DFT results

PBEsol predicts that monoclinic Eu6STe5 (C2/m) has an E_f of -1.78 eV atom⁻¹.